First-principles data

r²SCAN+rVV10 run on As3Ga5Te3 (space group Cm, monoclinic), (13-3) face finished: surface energy γ = 0.7 J m-2
DFT (r2SCAN) run on Sr8AlHf7N16 (space group C2/m), (12-1) surface finished: surface energy γ = 0.8 J m-2
DFT (r2SCAN) run on brannerite-type MgO6V2, (001) face finished: surface energy γ = 0.5 J m-2
vdW-DF3-opt2 run on AlCY (space group Cmcm, orthorhombic), (021) face finished: surface energy γ = 1.6 J m-2